Simulation summary

Formula	Symmetry	Functional	Remark	Energy of mixing from HgTe and HgSe in the F-43m structure [meV/atom]
tetragonal Hg2TeSe	P-4m2, #115	revTPSS	doubtful: it includes the strain energy of another functional's geometry	9.384